DFT results

(101)-oriented α-cristobalite SiO2 with a single-silanol surface concentration of 4.9 × 10¹⁴ cm⁻², C atom (in a molecule with no bond to the surface; bonded to 3 H and Si; one of 3 alike) of intact adsorbed trimethyl(pyrrolidino)silane, coverage 0.61 per nm² by r2SCAN ΔSCF on r2SCAN+rVV10 geometries (remark: not checked against measurements) → core-level C 1s binding-energy shift (relative to C bonded to 3 H and Si in gaseous SiMe3(NC4H8)) 0.05 eV
HCOOH* → HCOO* + H* on Mo(321) precovered with 5.4 I/nm², 1.11 nm² cell by RPBE//rev-vdW-DF2 → energy of the transition state less that on the clean surface, both relative to the gas 0.84 eV